Compound, Space group, Case, Method, Remark, Highest zone-center phonon [cm⁻¹]
Ag4LiI5, R-3m, -, DFT (r2SCAN), without LO-TO splitting, 247
CaLu2AlO, P4/mmm, -, SevenNet-0 (machine-learned potential), without LO-TO splitting, 304
MoSi2-type Zr2Pd, I4/mmm, shear strain of +1.5% between the [110] and [001] directions, EAM (force field), without LO-TO splitting, 183
Ca2CdZnSe4, R3m, -, DFT (r2SCAN), without LO-TO splitting, 270
Rb4AuBr3, Cmmm, with the lattice vectors of Cs4AuBr3, vdW-DF-cx, without LO-TO splitting, 84
ZnIn2ZrN4, I-4, -, DFT-PBEsol, without LO-TO splitting, 676
Co3Ag2Cu, C2/m, -, DFT-PBEsol, without LO-TO splitting, 258
SrMgBeN2, I4mm, -, DFT-PBEsol, without LO-TO splitting, 1235
CdZn2STe2, I-4m2, -3% strain applied along the [001] axis, hybrid DFT (HSE06), without LO-TO splitting, 252
V2CP2, C2/m, -, HSE06+D3(BJ), without LO-TO splitting, 718
LiK2AgO2, I4/mmm, -, PET-OMat-S (machine-learned potential), without LO-TO splitting, 790
CaSnSe2, R-3m, -, DFT (LDA), without LO-TO splitting, 216